Simulation summary

Crystal & System & Method & Remark & In 3d binding energy relative to the average for indium in the defect-free film [eV] \\
\hline
amorphous phase of InGaZnO4 (270 K/ps quench) & In atom (neighbours O at 2.07, 2.12, 2.16 and 2.28 Å; H at 1.92 Å; nearest metal Ga at 3.11 Å; 1.92 Å from the defect) at an O vacancy holding one H (charge +1; as H on metal; the missing O was bonded to 2 In and 2 Zn; nearest metals In at 1.9 Å, In at 2.4 Å, Zn at 2.8 Å, Zn at 2.8 Å and Zn at 3.0 Å) & r2SCAN ΔSCF & not checked against measurements; a learned potential made the glass; without the cell's charged background, about 0.2 eV higher per unit of positive charge & 0.42 \\